{"formula": "SrS(100) [Fm3̄m] covered by Mo₃Si(100) [Pm3̄n]", "xc": "r2SCAN+rVV10", "remark": "this method failed a lab check: work of separation", "work of separation [J/m²]": 0.978}
{"formula": "RuAl(110) [Pm3̄m] covered by Ag(110) [Fm3̄m]", "xc": "r2SCAN+rVV10", "work of separation [J/m²]": 2.73, "shortest distance across [Å]": 2.64, "contact potential [eV]": -0.684}
{"formula": "Pm-3m NbIr3(100) on Pm-3m KTaO3(100)", "xc": "r2SCAN+rVV10", "shortest distance across [Å]": 1.98, "interface dipole [eV]": 3.00}
{"formula": "BaSnO₃(100) [Pm3̄m] covered by CaS(100) [Fm3̄m]", "xc": "r2SCAN+rVV10", "work of separation [J/m²]": 2.01, "shortest distance across [Å]": 2.46, "interface dipole [eV]": 0.142}